Simulation summary

[r²SCAN+rVV10] isolated slab with 6 metal-atom layers built from bulk P21/c HfO2 in the (010) orientation, H2O adsorbed on both faces, 2 per 26 Å² on each (remark: not checked against measurements): surface excess stress parallel to the cell edge of length 5.09 Å (positive values indicate tension) = 0.21 N/m, surface stress component perpendicular to the 5.09 Å axis (positive in tension) = -1.85 N/m, absolute off-diagonal component of the surface stress tensor, with one axis along the 5.09 Å cell edge = 0.77 N/m